Computed values

gaseous ScCl2Br⁻ (doublet, anion of: bromodichloroscandium) was studied in ωB97X-D3(BJ), where its harmonic frequency ω_1 (of 6 modes, lowest first) equals 67 cm-1, its harmonic frequency ω_2 (of 6 modes, lowest first) equals 76 cm-1, its harmonic frequency ω_3 (of 6 modes, lowest first) equals 78 cm-1, its harmonic frequency ω_4 (of 6 modes, lowest first) equals 228 cm-1, its harmonic frequency ω_5 (of 6 modes, lowest first) equals 352 cm-1 and its harmonic frequency ω_6 (of 6 modes, lowest first) equals 386 cm-1.

The band of the symmetric C-H stretch of CH3 bonded to Si (one mode per cell) at the reacting site after the step SiH3CH3(g) → SiH2CH3* + H* (at the two atoms of one dimer (bare Ge and bare Ge)) on Si(001)-(2×1) surface terminated with hydrogen except at the reaction site (cell area 2.4 nm²) was studied in r2SCAN+rVV10 (remark: the product may have lower forms), where its band position (harmonic approximation) equals 3016 cm-1, its anharmonicity-corrected wavenumber (Morse model) equals 2889 cm-1 and its harmonic wavenumber ν̃ of the deuterated analogue (D instead of H) equals 2165 cm-1.

The band of the antisymmetric C-H stretch of CH3 bonded to Si (6 modes per cell) at the reacting site after the step O-H* + SiMe3(NMe2) → O-SiMe3* + HNMe2 on hydroxylated α-Al2O3(0001) surface with 15.3 bridging OH groups per nm² (cell area 1.4 nm²) was studied in rev-vdW-DF2 (remark: such values missed their lab check in r2SCAN+rVV10; the product may have lower forms), where its intensity-weighted band center in the harmonic approximation equals 3002 cm-1.

A N_O-F_i pair in α-quartz SiO2 (charge 0, C1 symmetry, local vibrational mode: the only one, shared by the defect's N and F, in a phonon gap) was studied in r2SCAN (remark: its lab check passed, but had no case like this), where its harmonic wavenumber ν̃ equals 979 cm-1, its harmonic vibrational frequency with the defect's ¹⁴N replaced by ¹⁵N equals 961 cm-1 and its harmonic wavenumber for ²⁸Si → ³⁰Si substitution at a site 1.71 Å from the N atom of the defect equals 978 cm-1.

The band of the bend of OH bonded to two Hf (the highest in wavenumber of 5 such; one mode per cell) on amorphous HfO2 with 6.7 OH/nm² (cell area 1.2 nm²) was studied in rev-vdW-DF2 (remark: such values missed their lab check in r2SCAN+rVV10; one small patch, and a learned potential made the glass), where its band position (harmonic approximation) equals 1281 cm-1.

A Mg_Si center in beta-Si3N4 (P6_3/m) (charge -2, Cs symmetry, local vibrational mode: the highest of 3, mostly of atoms other than the defect's Mg) was studied in RPBE at r2SCAN's lattice, where its harmonic wavenumber ν̃ equals 1208 cm-1.

Within PBEsol, the band of the skeletal bend at CH bonded to two C and Ru (mixed with the skeletal bend at C bonded to two C and N; 2 modes per cell) at the reacting site after the step aniline → NHPh* + H* (aniline dissociates at a bond to H) on bare Ru(0001) (1.0 nm² cell) (remark: such values missed their lab check in r2SCAN+rVV10; the product may have lower forms) is found to have an intensity-weighted band center in the harmonic approximation of 551 cm-1.

Si on Hf's site next to interstitial H in HfZrO4 (Pc) (polar orthorhombic phase, Hf and Zr in alternate (001) planes, charge -1, C1 symmetry, local vibrational mode: the highest of 6, mainly a stretch of Si-H) was studied in r2SCAN, where its harmonic wavenumber ν̃ equals 2725 cm-1, its ω_harm (defect H → D) equals 1959 cm-1 and its harmonic frequency with the defect's ²⁸Si replaced by ³⁰Si equals 2722 cm-1.

Within rev-vdW-DF2, the band of the Si-H stretch of SiH3 bonded to Si (the higher in wavenumber of 2 such; one mode per cell) at the reacting site after the step Si2H6(g) → Si2H5* + H* (at neighbouring atoms of two dimers in one row (bare Ge and bare Ge)) on (2×1) reconstruction of clean Ge(001) (cell area 2.6 nm²) (remark: the product may have lower forms) is found to have a band position (harmonic approximation) of 2125 cm-1.

Within RPBE at r2SCAN's lattice, Si on Zr's site next to interstitial H in monoclinic ZrO2 (P21/c) (charge -1, C1 symmetry, local vibrational mode: the 3rd highest of 6) (remark: its lab check passed, but had no case like this) is found to have a harmonic wavenumber ν̃ of 918 cm-1.

A P_Ge-H_i pair in zinc-blende SiGe (an ordered alloy, charge 0, C3v symmetry, local vibrational mode: the 3rd highest of 4, 2-fold degenerate) was studied in r2SCAN, where its harmonic wavenumber ν̃ equals 436 cm-1 and its ω_harm (64-site cell, 1 k-point) equals 442 cm-1.

A P_N-H_i pair in GaN (charge -1, Cs symmetry, local vibrational mode: the 2nd highest of 3) was studied in RPBE at r2SCAN's lattice, where its harmonic wavenumber ν̃ equals 1335 cm-1.